compound & symmetry & system & theory & calculated band gap [eV] & experiment \\
\hline
LaAlO3 & Pm-3m & on the lattice of LaFeO3 & SCAN & 3.8 & unstrained LaAlO3 (amorphous): band gap 5.6 eV \\